Calculated properties

TiN/o-ZrO₂/TiN stack in short circuit ((001)-oriented Pca2_1 film, Ti-terminated (111) electrodes), 8 cation planes thick, rock-salt TiN strained to fit the film, abrupt single-domain model, polarization counted from cubic fluorite, with 1/2 O removed and 1/2 N added for each outermost cation at its top interface, polarized away from the top interface by PBEsol with a finer k-mesh on r2SCAN+rVV10 geometries (remark: not checked against measurements; includes any change in the interface's reconstruction) → energy change from the stoichiometric interface (relative to O2 and N2 at 0 K, uncorrected) 1.97 eV per O replaced